At the r2SCAN+rVV10 with HSE06 band edges level, ZnTe (110) grown on Cu2O (110) shows a valence band offset of the film with respect to the substrate of 0.0411 eV and a conduction band offset of the film with respect to the substrate of 0.123 eV.

At the r2SCAN+rVV10 with HSE06 band edges level, the MoTe2/PbI2 vdW heterojunction shows a conduction band offset of the top layer with respect to the bottom layer of 0.543 eV.

According to r2SCAN+rVV10 with HSE06 band edges, the PtTeS/PtSe2 vdW heterojunction has a conduction band offset of the top layer with respect to the bottom layer of -0.960 eV.

At the HSE06 + spin-orbit coupling level, the interface of InP0.4375As0.5625 with Al0.3125In0.6875As, coherently strained to (001)-oriented InP shows a conduction band offset of the second layer with respect to the first layer of 0.227 eV, a valence band offset of the first layer with respect to the second layer of 0.00919 eV, a calculated bandgap of the first layer of 0.767 eV and a calculated bandgap of the second layer of 1.00 eV.

According to DFT (r2SCAN), orthorhombic ZnBe2S3 (space group Fdd2) has a B0 of 90 GPa.

At the HSE06 + spin-orbit coupling level, the interface of ZnTe0.6875Se0.3125 with Zn0.1875Cd0.125Mg0.6875Se, coherently strained to (001)-oriented InP shows a conduction band offset of the second layer with respect to the first layer of -0.278 eV, a valence band offset of the first layer with respect to the second layer of 1.33 eV, a calculated bandgap of the first layer of 1.85 eV and a calculated bandgap of the second layer of 2.90 eV.

According to r2SCAN+rVV10 with HSE06 band edges, a film of Sn (110) on Mg3P2O8 (011) (remark: this method failed a lab check: a barrier's change between two metals on one substrate) has an electron barrier height of 2.78 eV and a hole barrier height of 4.46 eV.

At the r2SCAN+rVV10 level, NbIr3 (111) on NbRh3 (111) shows a separation work of 6.15 J m⁻², a shortest nearest-neighbour distance across the interface of 2.70 Å and a contact potential difference (CPD) of 0.311 eV.

At the r2SCAN+rVV10 with HSE06 band edges level, a film of Al (110) on PbZrO3 (001) (remark: this method failed a lab check: a barrier's change between two metals on one substrate) shows an electron barrier height of 0.166 eV and a hole barrier height of 3.37 eV.

At the HSE06 + spin-orbit coupling level, the interface of AlAs with Ge, coherently strained to (110)-oriented GaAs0.5P0.5 shows a valence band offset of the first layer with respect to the second layer of -1.27 eV, a calculated bandgap of the first layer of 1.70 eV and a calculated bandgap of the second layer of 0.556 eV. When the interface of Ge with AlAs is measured, the valence band offset is 0.95 eV (in size, amorphous Ge deposited on AlAs(110), photoemission).

According to r2SCAN+rVV10 with HSE06 band edges, Cs2S (100) grown on GaP (100) has a valence band offset of the film with respect to the substrate of -0.693 eV and a conduction band offset of the film with respect to the substrate of 0.312 eV.

According to r2SCAN+rVV10, PbTi3O7 (001) on Bi2GeTe4 (0001) has a separation work of 0.317 J m⁻², a shortest nearest-neighbour distance across the interface of 3.18 Å and an interfacial dipole energy of 0.268 eV.

At the r2SCAN+rVV10 level, CdTe (110) on BeO (11-20) shows a separation work of 0.232 J m⁻², a shortest nearest-neighbour distance across the interface of 3.27 Å and an interfacial dipole energy of -0.0594 eV.

At the r2SCAN+rVV10 with HSE06 band edges level, Cu3NbSe4 (100) grown on SrHfO3 (101) shows a valence band offset of the film with respect to the substrate of 1.14 eV and a conduction band offset of the film with respect to the substrate of -2.45 eV.

At the r2SCAN+rVV10 level, Co2MnGe (100) on LaPt2 (100), coincidence cell 2 shows a separation work of 3.53 J m⁻², a shortest nearest-neighbour distance across the interface of 2.57 Å and a contact potential difference (CPD) of 0.322 eV.

According to a dielectric-dependent hybrid + spin-orbit coupling, the interface of CaGe0.5Hf0.5O3 with CaGe0.75Hf0.25O3, coherently strained to (001)-oriented LSAT (remark: this method failed a lab check: barrier for electrons) has a conduction band offset of the second layer with respect to the first layer of -1.39 eV.

According to r2SCAN+rVV10 with HSE06 band edges, I41/a SrMoO4(001) on P-3m1 CaCd2As2(0001) has a valence band offset of the film with respect to the substrate of -4.56 eV and a conduction band offset of the film with respect to the substrate of -0.287 eV.

At the r2SCAN+rVV10 level, PdTe2 (0001) on CaMg2N2 (10-11), coincidence cell 4 (remark: this method failed a lab check: work of separation) shows a separation work of 0.697 J m⁻².

At the r2SCAN+rVV10 level, Pm-3m Rb3AuO(110) on Fd-3m Gd2Sn2O7(110) shows a separation work of 1.06 J m⁻², a shortest nearest-neighbour distance across the interface of 2.07 Å and an interfacial dipole energy of -2.06 eV.

According to r2SCAN+rVV10, RuO2 (110) on NdSb (100) has a separation work of 2.18 J m⁻², a shortest nearest-neighbour distance across the interface of 2.27 Å and a contact potential difference (CPD) of 1.54 eV.

According to r2SCAN+rVV10 with HSE06 band edges, I4/mmm K2MgH4(001) on Fd-3m Si(110), fit 2 has a valence band offset of the film with respect to the substrate of 0.168 eV and a conduction band offset of the film with respect to the substrate of 3.66 eV.

At the r2SCAN+rVV10 with HSE06 band edges level, InSb (110) grown on Y2Si2O7 (010) shows a valence band offset of the film with respect to the substrate of 3.34 eV and a conduction band offset of the film with respect to the substrate of -3.19 eV.

At the r2SCAN+rVV10 with HSE06 band edges level, the W0.25Mo0.75S2/PtTe2 vdW heterojunction (remark: this method failed a lab check: barrier for holes) shows a valence band offset of the bottom layer with respect to the top layer of 1.50 eV.

According to r2SCAN+rVV10, Mo5Si3 (110) on AgCoO2 (0001) (remark: this method failed a lab check: work of separation) has a separation work of 2.56 J m⁻².